Calculated properties

| Formula | Space group | System | Functional | Result |
|---|---|---|---|---|
| Ni5InP | P4/mmm | (100) surface, ending in Ni3P over Ni2In | r²SCAN | E_vac − E_F 4.9 eV |
| AlN | - | vacancy on the N sublattice | HSE06 | full width at half maximum of the emission band at 300 K for hole capture at charge 0 0.63 eV |